{"compound": "the reaction Ni(PF3)4* → Ni(PF3)3* + PF3* on Al/Ni-terminated NiAl(110) precovered with 7.3 CH3 per nm²", "system": "1.64 nm² cell", "method": "rev-vdW-DF2", "Ni-P distance in the transition state (breaking bond) [Å]": 3.34, "magnitude of the transition state's imaginary frequency (rigid slab) [cm-1]": 39, "net Bader charge on the adsorbate in the transition state [e]": -0.12, "zero-point correction to the forward barrier [eV]": -0.06}
{"compound": "aqueous In–As oxidation reaction between H2O2 and the In(OH)2(H2O)–AsH2 molecular cluster model of InAs", "system": "etchant 1 mol dm⁻³, 1 additional explicit solvent water, stepwise oxidation", "method": "LC-ωPBE-D3(BJ)/SMD//B3LYP-D4", "remark": "this method missed its lab check; includes the metal's uptake of water; the metal may hold too few waters", "Gibbs energy of the reactant complex relative to the separated reactants (25 °C) [kJ/mol]": -1.1, "Gibbs energy of the first transition state relative to the separated reactants (As-O forms and O-O breaks, 25 °C) [kJ/mol]": 137.4, "Gibbs energy of the first intermediate relative to the separated reactants (with the bond whole and no new group other than water on the metal after the oxidant has split, 25 °C) [kJ/mol]": -266.9, "Gibbs energy of the second transition state relative to the separated reactants (In-O forms, 25 °C) [kJ/mol]": -255.4, "Gibbs energy of the second intermediate relative to the separated reactants (with the bond whole and a new group other than water on the metal after the oxidant has split, 25 °C) [kJ/mol]": -254.8, "Gibbs energy of the third transition state relative to the separated reactants (In-As breaks, 25 °C) [kJ/mol]": -244.1}
{"compound": "rearranged form of bare C54-TiSi2(001), after adsorbing 5.1 S per nm²", "system": "reaction 1/2 S2(g) → S(surface), 1.57 nm² cell", "method": "r2SCAN+rVV10", "remark": "not checked against measurements; a rebuilt layer, which a real surface needn't reach", "mean reaction energy (from zero up to this coverage) [eV]": -2.82, "mean reaction energy (from 3.8 per nm² up to this coverage) [eV]": -2.68}
{"compound": "amorphous In-Ga-Zn oxide (In:Ga:Zn = 1:3:6)", "system": "O atom (bonded to 1 In, 1 Ga and 1 Zn at 1.77 to 2.18 Å), defect-free, quenched sample 6", "method": "r²SCAN", "remark": "such values missed their lab check; a learned potential made the glass", "quadrupole coupling C_Q of ¹⁷O [MHz]": 4.77, "field-gradient asymmetry η": 0.84}
{"compound": "amorphous In-Ga-O with In:Ga = 1:5", "system": "Ga atom (with a share of the trapped electrons; neighbours O at 1.89, 1.92 and 1.92 Å; H at 2.13 Å; nearest metal Ga at 2.39 Å; 1.44 Å from the defect) at an O vacancy holding one H (charge -1; as H on metal; the missing O was bonded to 1 In and 2 Ga; nearest metals Ga at 1.4 Å, Ga at 1.6 Å, In at 2.4 Å, Ga at 2.9 Å and Ga at 3.4 Å)", "method": "r2SCAN ΔSCF", "remark": "not checked against measurements; a learned potential made the glass; metals trap two of the electrons, and in HSE06 such forms are almost never as stable as charge +1; without the cell's charged background, about 0.2 eV higher per unit of positive charge", "core-level Ga 2p binding-energy shift (relative to its element's mean in the defect-free film) [eV]": -0.60}
{"compound": "Bi3SbTe6", "space_group": "R-3m", "system": "interstitial Si, an ordered alloy", "method": "r2SCAN+rVV10", "distance from the Si atom to its nearest neighbour, Te (charge +4) [Å]": 2.50, "distance from the Si atom to its nearest neighbour, Te (charge +2) [Å]": 2.84}
{"compound": "dissociation of adsorbed MoO2Cl2 into adsorbed MoOCl2 and O on CH3-precovered Mo(321) (7.2 CH3 per nm²)", "system": "slab area 1.11 × 10⁻¹⁴ cm² per cell", "method": "harmonic transition-state theory on rev-vdW-DF2", "remark": "this method missed its lab check on clean surfaces' barriers; the saddle has no imaginary mode on a rigid slab; the layer rearranges into a higher form than its reference, and a lower one may exist; the search may have missed a lower arrangement of the layer; may be too fast, as any rise to the separated fragments isn't counted", "log10 of the reaction probability per collision from the gas (300 °C, if the layer doesn't block it)": 0.0}
{"compound": "Ge dangling bond (backed by two Si and one Ge) with N in place of the Ge near the interface of SiO2 on relaxed Si0.25Ge0.75(001)", "system": "1.4 Å deep in Si0.25Ge0.75, measured from interface 1", "method": "HISS", "remark": "one site in one model; not checked against measurements", "passivation reaction energy (negative if exothermic) exchanging atoms with N2 molecules and Ge (Fermi level at mid-gap of Si0.25Ge0.75) [eV]": -0.40}
{"compound": "CuCl(110)", "system": "reaction Cu(OCH3)* → Cu vacancy + Cu(OCH3)(g) at a top Cu atom (originally bonded to 3 Cl), 1.60 nm² cell", "method": "rev-vdW-DF2//r2SCAN+rVV10", "remark": "not checked against measurements; the whole slab distorted, so it may not be the real surface", "desorption energy of the etch product [eV]": 2.89}
{"compound": "amorphous 10:1:1 indium-gallium-zinc oxide", "system": "O atom (bonded to 2 In and 1 Ga; 3.16 Å from the defect) at an O vacancy (charge 0; the missing O was bonded to 3 In and 1 Ga; nearest metals Ga at 1.5 Å, In at 2.2 Å, In at 2.2 Å, In at 2.8 Å and In at 3.6 Å)", "method": "r²SCAN", "remark": "such values missed their lab check; a learned potential made the glass; the structure isn't a minimum in HSE06; includes a lasting rearrangement of the glass", "quadrupole coupling C_Q of ¹⁷O [MHz]": 5.00, "field-gradient asymmetry η": 0.08}
{"compound": "α-quartz germanium dioxide", "system": "Ge vacancy complexed with a H interstitial defect (V_{Ge}–H_{i}), charge -1, C1 symmetry, atom: the defect's H, with 1 O as neighbours", "method": "r²SCAN", "on-site force constant (stiffest axis, with all other atoms held) [eV/Å²]": 27.4, "on-site force constant (middle axis, with all other atoms held) [eV/Å²]": 5.22, "on-site force constant (softest axis, with all other atoms held) [eV/Å²]": 2.84, "harmonic zero-point energy with H less that with D [meV]": 84}
{"compound": "(CH3)2NNH2(ads) on O-precovered Ru(0001) with an O areal density of 9.8 × 10^14 cm⁻²", "system": "slab area 1.02 × 10⁻¹⁴ cm² per cell", "method": "r2SCAN+rVV10//rev-vdW-DF2", "remark": "the same calculation in rev-vdW-DF2 missed its lab check on clean surfaces", "adsorption energy (negative if bound) [eV]": -2.36, "change in adsorption energy from the clean surface (positive if weaker) [eV]": -0.30}